First-principles data

- TiN (P$\bar{6}$m2, #187): DFT-PBEsol energy relative to the rocksalt structure 352.9 meV/atom
- wurtzite MgO (P6$_3$mc, #186): MACE-MPA-0 (machine-learned potential) energy relative to the rocksalt structure 71.81 meV/atom
- NaI (Cmmm): LDA (VWN) (remark: doubtful: it includes the strain energy of another functional's geometry) energy relative to the rocksalt structure 133.1 meV/atom
- wurtzite CdTe (P6$_3$mc, #186): DFT-PBEsol energy relative to the rocksalt structure -122.8 meV/atom
- gamma-GeTe: DFT (LDA) (remark: doubtful) energy relative to the rocksalt structure -2.57 meV/atom
- zinc-blende AlSb: DFT-PBE energy relative to the rocksalt structure -215.9 meV/atom
- zinc-blende ScN (F-43m): DFT-r2SCAN (remark: doubtful: it includes the strain energy of another functional's geometry) energy relative to the rocksalt structure 348.3 meV/atom
- BaS (P6$_3$/mmc, #194), started as wurtzite: DFT-PBEsol energy relative to the rocksalt structure 129.0 meV/atom
- GeSe (P6$_3$/mmc, #194): revTPSS (remark: doubtful: it includes the strain energy of another functional's geometry) energy relative to the rocksalt structure 65.84 meV/atom
- AgCl (P63mc): DFT-PBEsol energy relative to the rocksalt structure 14.70 meV/atom
- CsCl-type LiCl: DFT-r2SCAN energy relative to the rocksalt structure 312.4 meV/atom
- GeSb (P4/mmm): PW91 (remark: doubtful: it includes the strain energy of another functional's geometry) energy relative to the rocksalt structure 77.08 meV/atom
- NiAs-type MgS: AM05 energy relative to the rocksalt structure 26.51 meV/atom
- YN (P$\bar{6}$m2, #187): PET-MAD-S 1.6 (machine-learned potential) energy relative to the rocksalt structure 488.7 meV/atom
- NaCl (P63/mmc), started as P-62m: PET-OMat-S+D3(BJ) (machine-learned potential) energy relative to the rocksalt structure 62.75 meV/atom
- FeO (Fm$\bar{3}$m, #225), started as I4/mmm: BLYP (remark: doubtful: it includes the strain energy of another functional's geometry) energy relative to the rocksalt structure -0.01 meV/atom